Computed values

We ran PET-OMat-S+D3(BJ) (machine-learned potential) on ordered Rb0.8Na0.2I (Immm) and found that its lowest ω_opt(Γ) (< 0 if imaginary) is -40.78 cm⁻¹.

We ran PET-OMat-S (machine-learned potential) on Sr2NiI (P2_1/m) and found that its lowest ω_opt(Γ) (< 0 if imaginary) is 35.71 cm⁻¹.

We ran DFT-r2SCAN on Li3PO4 (lithium phosphate) (Pnma) (+3% (010) biaxial strain, out-of-plane dimension fixed) and found that its lowest ω_opt(Γ) (< 0 if imaginary) is 91.29 cm⁻¹.

When Co2Al2Sn (P-3m1) is calculated with PET-OMat-S (machine-learned potential), the lowest ω_opt(Γ) (< 0 if imaginary) is 131.3 cm⁻¹.

We ran PET-OMat-S (machine-learned potential) on Na2CuBr4 (Cmmm) and found that its lowest ω_opt(Γ) (< 0 if imaginary) is -96.09 cm⁻¹.

We ran MACE-MPA-0 (machine-learned potential) on Zr2NiGa (P4/mmm) and found that its lowest ω_opt(Γ) (< 0 if imaginary) is 88.35 cm⁻¹.

We ran DFT-r2SCAN on half-Heusler MgCuSb (-1.5% (001) biaxial strain) and found that its lowest ω_opt(Γ) (< 0 if imaginary) is 164.8 cm⁻¹.

We ran PET-OMat-S (machine-learned potential) on Pt4Al (I4/m) and found that its lowest ω_opt(Γ) (< 0 if imaginary) is 70.44 cm⁻¹.

We ran PET-OMat-S (machine-learned potential) on Sr2CaCoS6 (P2_1/c) and found that its lowest ω_opt(Γ) (< 0 if imaginary) is 44.87 cm⁻¹.

When Zr3TaSe8 (R-3m) is calculated with rVV10, the lowest ω_opt(Γ) (< 0 if imaginary) is 52.64 cm⁻¹.

When AgCu2 (Cmcm) is calculated with DFT-PBEsol, the lowest ω_opt(Γ) (< 0 if imaginary) is 74.18 cm⁻¹.

We ran rVV10 on C12H4Br4O2 (P21/c) and found that its lowest ω_opt(Γ) (< 0 if imaginary) is 34.03 cm⁻¹.

We ran PET-OMat-S (machine-learned potential) on ordered BeSn0.5Ge0.5P0.5As1.5 (P1) and found that its lowest ω_opt(Γ) (< 0 if imaginary) is 91.50 cm⁻¹.

When Sr2HfSe4 (P21/m) is calculated with PET-OMat-S (machine-learned potential), the lowest ω_opt(Γ) (< 0 if imaginary) is -37.73 cm⁻¹.

When ordered Ta0.5Nb0.5C (P-6m2) (at 20 gigapascals) is calculated with DFT-r2SCAN, the lowest ω_opt(Γ) (< 0 if imaginary) is 174.9 cm⁻¹.

When MgIrNiGa (F-43m) is calculated with DFT-r2SCAN, the lowest ω_opt(Γ) (< 0 if imaginary) is 156.9 cm⁻¹.

When Pd6AuCu (P4/mmm) is calculated with DFT-HSE06, the lowest ω_opt(Γ) (< 0 if imaginary) is 92.13 cm⁻¹.

When ordered Mo0.5W0.5Pt2 (C2/m) is calculated with EAM (force field), the lowest ω_opt(Γ) (< 0 if imaginary) is 39.54 cm⁻¹.

When WIrNi2 (I4/mmm) is calculated with DFT-PBEsol, the lowest ω_opt(Γ) (< 0 if imaginary) is 129.7 cm⁻¹.

We ran DFT-PBEsol on TaCo3Al2 (P4/mmm) and found that its lowest ω_opt(Γ) (< 0 if imaginary) is 115.3 cm⁻¹.

We ran rigid-ion Morse (force field) on Ca2GeO4 (calcium orthogermanate) (P2_1/c) and found that its lowest ω_opt(Γ) (< 0 if imaginary) is 77.96 cm⁻¹.

We ran PET-OMat-S (machine-learned potential) on Ga2B2NP3 (P3m1) and found that its lowest ω_opt(Γ) (< 0 if imaginary) is -227.6 cm⁻¹.

We ran MACE-MPA-0 (machine-learned potential) on ordered AlP0.4As0.6 (Imm2) and found that its lowest ω_opt(Γ) (< 0 if imaginary) is 80.92 cm⁻¹.

We ran SevenNet-l3i5 (machine-learned potential) on MgAu5P (P4/mmm) and found that its lowest ω_opt(Γ) (< 0 if imaginary) is -56.12 cm⁻¹.

When Fe5Pt2 (C2/m) is calculated with MACE-MPA-0 (machine-learned potential), the lowest ω_opt(Γ) (< 0 if imaginary) is 86.10 cm⁻¹.

When Sn2GeN (P6_3/mmc) is calculated with MACE-MPA-0 (machine-learned potential), the lowest ω_opt(Γ) (< 0 if imaginary) is -189.9 cm⁻¹.

When Pt2CuAl4 (R-3m) is calculated with MACE-MPA-0 (machine-learned potential), the lowest ω_opt(Γ) (< 0 if imaginary) is 60.82 cm⁻¹.

When In5AlSb3As3 (P3m1) is calculated with DFT-PBEsol, the lowest ω_opt(Γ) (< 0 if imaginary) is 25.35 cm⁻¹.

We ran PET-OMat-S (machine-learned potential) on Sr2Ca3Ir2 (C2/m) and found that its lowest ω_opt(Γ) (< 0 if imaginary) is 56.24 cm⁻¹.

We ran SevenNet-0 (machine-learned potential) on Ba2C2Cl (C2/c) and found that its lowest ω_opt(Γ) (< 0 if imaginary) is 49.23 cm⁻¹.

When Cd4SSe2Te (I-42m) is calculated with PET-MAD-S 1.6 (machine-learned potential), the lowest ω_opt(Γ) (< 0 if imaginary) is 39.38 cm⁻¹.

We ran rVV10 on C6H4F4Br2N2 (P-1) and found that its lowest ω_opt(Γ) (< 0 if imaginary) is 36.96 cm⁻¹.